Compound, Space group, System, Functional, Result
Tl₂AsPF₈, C2, -, GGA-PBEsol, VRH shear modulus G 3.63 GPa; E_VRH 10.07 GPa; Γ-point frequency of the computational cell's topmost phonon branch 747.6 cm^-1; excess enthalpy over a mechanical mixture of C2 TlAsF₄ and C2 TlPF₄ 4.100 meV per atom; Voigt-Reuss-Hill Poisson ratio ν_VRH 0.389; polycrystalline longitudinal elastic wave velocity vl 2.006 km s⁻¹
Na₂YBiTeSe₃, Pm, -, GGA-PBEsol, VRH shear modulus G 21.86 GPa; E_VRH 54.57 GPa; Γ-point frequency of the computational cell's topmost phonon branch 189.7 cm^-1; excess enthalpy over a mechanical mixture of P2/m Na₂YBiSe₄ and P2/m Na₂YBiTe₄ 5.424 meV per atom; Voigt-Reuss-Hill Poisson ratio ν_VRH 0.248; polycrystalline longitudinal elastic wave velocity vl 3.472 km s⁻¹
KRhO₂, R3m, -, MACE-MPA-0 (machine-learned potential), VRH shear modulus G 37.97 GPa; E_VRH 101.0 GPa; elastic stiffness coefficient c11 182.7 GPa; elastic stiffness coefficient c12 78.19 GPa; elastic stiffness coefficient c13 51.52 GPa; elastic stiffness coefficient c33 168.9 GPa
Sc₂ZrGaN, P4/mmm, -, MACE-MPA-0 (machine-learned potential), VRH shear modulus G 83.52 GPa; E_VRH 203.0 GPa; elastic stiffness coefficient c11 213.9 GPa; elastic stiffness coefficient c12 71.26 GPa; elastic stiffness coefficient c13 66.22 GPa; elastic stiffness coefficient c33 235.7 GPa
In₃GaTeSeS₂, Cm, -, rVV10, VRH shear modulus G 13.44 GPa; E_VRH 34.57 GPa; Γ-point frequency of the computational cell's topmost phonon branch 283.0 cm^-1; excess enthalpy over a mechanical mixture of Cm Ga₄TeSeS₂ and Cm In₄TeSeS₂ -0.643 meV per atom; Voigt-Reuss-Hill Poisson ratio ν_VRH 0.286
Tl₄H₄Te₃Se, P1, -, SevenNet-l3i5+D3(BJ) (machine-learned potential), VRH shear modulus G 4.68 GPa; E_VRH 12.94 GPa; Γ-point frequency of the computational cell's topmost phonon branch 4019 cm^-1; Voigt-Reuss-Hill Poisson ratio ν_VRH 0.382; polycrystalline longitudinal elastic wave velocity vl 1.964 km s⁻¹; transverse acoustic velocity vT in polycrystalline form 0.857 km s⁻¹
MgScCu₂, P6₃/mmc, -, PET-OMat-S (machine-learned potential), VRH shear modulus G 28.27 GPa; E_VRH 75.60 GPa; elastic stiffness coefficient c11 112.2 GPa; elastic stiffness coefficient c12 62.37 GPa; elastic stiffness coefficient c13 50.96 GPa; elastic stiffness coefficient c33 143.4 GPa
Hg₃PClI₂, Pm, -, PET-MAD-S 1.6 (machine-learned potential), VRH shear modulus G 8.50 GPa; E_VRH 22.08 GPa; Voigt-Reuss-Hill Poisson ratio ν_VRH 0.298; polycrystalline longitudinal elastic wave velocity vl 2.088 km s⁻¹; transverse acoustic velocity vT in polycrystalline form 1.120 km s⁻¹; Debye temperature (elastic) 117.0 K
TiNb5Sb2, P-4m2, -, MACE-MPA-0 (machine-learned potential), VRH shear modulus G 88.56 GPa; E_VRH 228.8 GPa; elastic stiffness coefficient c11 316.1 GPa; elastic stiffness coefficient c12 111.7 GPa; elastic stiffness coefficient c13 120.0 GPa; elastic stiffness coefficient c33 312.8 GPa
Ca₂OPo, P4/nmm, -, GAM, VRH shear modulus G 22.90 GPa; E_VRH 58.22 GPa; elastic stiffness coefficient c11 76.83 GPa; elastic stiffness coefficient c12 55.87 GPa; elastic stiffness coefficient c13 15.36 GPa
YBiCu₂O₄, P-3m1, 1 + 1 superlattice, SevenNet-l3i5+D3(BJ) (machine-learned potential), VRH shear modulus G 22.81 GPa; E_VRH 63.91 GPa; Γ-point frequency of the computational cell's topmost phonon branch 696.4 cm^-1; Voigt-Reuss-Hill Poisson ratio ν_VRH 0.401
Ag₂InGaGeO₆, C2, -, B3LYP, VRH shear modulus G 36.11 GPa; E_VRH 97.18 GPa; Γ-point frequency of the computational cell's topmost phonon branch 642.0 cm^-1; excess enthalpy over a mechanical mixture of C2/m Ag₂In₂GeO₆ and C2/m Ag₂Ga₂GeO₆ 15.04 meV per atom; Voigt-Reuss-Hill Poisson ratio ν_VRH 0.346; polycrystalline longitudinal elastic wave velocity vl 5.025 km s⁻¹